r2SCAN+rVV10 predicts that RhInSb$_{2}$ in P2$_{1}$/c has a ΔE$_{f}$ of -0.33 eV atom⁻¹.
r2SCAN predicts that the (0001) facet of BiGaO$_{3}$ in R3c has a specific surface energy of 1.04 J/m2.
r2SCAN+DMFT at 600 K with a fixed double counting, paramagnetic predicts that Cr3Co2SiC in Fd-3m (double counting: fixed, bands: r2scan, kelvin: 600) has a DMFT gap in the paramagnetic phase of 0.0 eV, a maximum persistent local magnetic moment along one axis in the paramagnetic state (DMFT) of 0.46 Bohr magnetons and a largest unscreened (instantaneous) local moment along one axis within DMFT of 1.99 Bohr magnetons.
PBEsol+DMFT at 600 K with a fixed double counting predicts that NbFe$_{4}$Al$_{8}$ in I4/mmm (double counting: fixed, bands: pbesol, kelvin: 600) has a magnetic-ion contribution to the states at the poorer edge of the DMFT gap (0 if there is no gap or a wide band sets it) of 0.00 %.